HISS gives Cs2TeI4 (space group I4/mmm) a volume of 54.0 Å³/atom. PET-OMat-S (machine-learned potential) gives FeRh4Ge3 (space group P4/mmm) (in the FeCo4Ge3 lattice) a lowest optical phonon at the zone centre (negative if imaginary) of 77.30 cm⁻¹.